Calculated properties

Task: estimate the HSE06 result for CCr2Ge MAX phase (remark: in its own antiferromagnetic order).
Answer: magnetic moment per atom 0.00 Bohr magnetons per atom